DFT results

Formula & Space group & System & Functional & Remark & Result \\
\hline
cubic SrVO3 & Pm-3m & +4.5% shear strain between [110] and [001] & DFT (PBEsol) & - & average DOS within approximately ±0.2 eV of the Fermi level 0.322 states/eV per atom \\
BaMn₃O₄ & #65 & - & r2SCAN meta-GGA & doubtful & average DOS within approximately ±0.2 eV of the Fermi level 0.357 states/eV per atom; spin polarization P close to the Fermi level -7.56 % \\
MnCo₅Ga₂ & #139 & -1% biaxial strain in the (110) plane & DFT (PBEsol) & - & average DOS within approximately ±0.2 eV of the Fermi level 0.830 states/eV per atom; spin polarization P close to the Fermi level -38.55 %; largest atomic spin magnetic moment 2.710 μ_B; strain energy per atom 1.442 meV atom⁻¹; direction-averaged in-plane stress σip (positive for tension) -1.831 GPa \\
La₃Cu₂Li₄ & #12 & - & r2SCAN+SOC & - & average DOS within approximately ±0.2 eV of the Fermi level 0.721 states/eV per atom \\
CaScAl₆ & #123 & +3% biaxial strain in the (001) plane, other dimensions held & OFR2 & - & average DOS within approximately ±0.2 eV of the Fermi level 0.370 states/eV per atom \\
HfSTe & P3m1 & - & DFT-LDA & - & average DOS within approximately ±0.2 eV of the Fermi level 0.233 states/eV per atom \\
Cu₂Au₃Sn & #65 & - & BEEF-vdW & - & average DOS within approximately ±0.2 eV of the Fermi level 0.309 states/eV per atom \\
Ca₂Pd₃AgGa₄ & #115 & +1% biaxial strain in the (001) plane & DFT-LDA & - & average DOS within approximately ±0.2 eV of the Fermi level 0.547 states/eV per atom \\
ordered Mg₀.₈₇₅Zn₀.₁₂₅ & #187 & -0.5% uniaxial strain along [1-100] & HSE06 hybrid DFT & doubtful & average DOS within approximately ±0.2 eV of the Fermi level 0.319 states/eV per atom \\
Sr₂RuZnO₆ & #87 & - & PBEsol+SOC & - & average DOS within approximately ±0.2 eV of the Fermi level 0.434 states/eV per atom; largest atomic spin magnetic moment 1.228 μ_B; maximum magnitude of the site-projected orbital moment 0.058 μ_B \\
CdHfRh₄Zn₂ & #123 & - & r2SCAN meta-GGA & - & average DOS within approximately ±0.2 eV of the Fermi level 0.354 states/eV per atom \\
Hf₆Ga₂Ge & #123 & - & r2SCAN-L & - & average DOS within approximately ±0.2 eV of the Fermi level 1.009 states/eV per atom \\
Sc₆O & #162 & -3.6% biaxial strain in the (0001) plane & MS1 & - & average DOS within approximately ±0.2 eV of the Fermi level 1.438 states/eV per atom; strain energy per atom 30.97 meV atom⁻¹; direction-averaged in-plane stress σip (positive for tension) -6.342 GPa \\
TiNiSi₂ & #31 & - & DFT (PBEsol) & - & average DOS within approximately ±0.2 eV of the Fermi level 0.379 states/eV per atom \\
MnGaAl₃ & #74 & +1.5% biaxial strain in the (001) plane & optPBE-vdW & - & average DOS within approximately ±0.2 eV of the Fermi level 0.418 states/eV per atom; spin polarization P close to the Fermi level -0.35 %; largest atomic spin magnetic moment 0.671 μ_B \\
Zr₄FeNiAs₂ & #6 & - & HSE06 hybrid DFT & - & average DOS within approximately ±0.2 eV of the Fermi level 0.529 states/eV per atom \\
Ta₅Nb & #164 & +0.75% uniaxial strain along [0001] & r2SCAN meta-GGA & - & average DOS within approximately ±0.2 eV of the Fermi level 1.239 states/eV per atom; strain energy per atom 0.676 meV atom⁻¹; uniaxial tensile stress (negative in compression) 1.520 GPa \\
Co₆Al & #148 & at 3 GPa & DFT (PBEsol) & - & average DOS within approximately ±0.2 eV of the Fermi level 1.395 states/eV per atom; spin polarization P close to the Fermi level -70.39 %; largest atomic spin magnetic moment 1.523 μ_B \\
CaRhFeGe₂ & #119 & - & vdW-DF-cx & - & average DOS within approximately ±0.2 eV of the Fermi level 0.636 states/eV per atom; spin polarization P close to the Fermi level -33.94 %; largest atomic spin magnetic moment 0.506 μ_B \\
MoRu₈ & #139 & - & r2SCAN meta-GGA & - & average DOS within approximately ±0.2 eV of the Fermi level 1.099 states/eV per atom \\
Co₃Mo₃Pt₂ & #25 & - & SOGGA & - & average DOS within approximately ±0.2 eV of the Fermi level 0.990 states/eV per atom; spin polarization P close to the Fermi level 4.78 %; largest atomic spin magnetic moment 0.810 μ_B \\
HfRh₄Ag₂Si & #123 & on the lattice of HfRh4Zn2Si & HSEsol+SOC & - & average DOS within approximately ±0.2 eV of the Fermi level 0.350 states/eV per atom \\
MgSn₂Sb₂ & #166 & - & PBEsol+SOC & - & average DOS within approximately ±0.2 eV of the Fermi level 0.296 states/eV per atom \\
Nb2FeCo2 & Immm & - & r2SCAN meta-GGA & - & average DOS within approximately ±0.2 eV of the Fermi level 1.046 states/eV per atom; spin polarization P close to the Fermi level -16.30 %; largest atomic spin magnetic moment 2.572 μ_B \\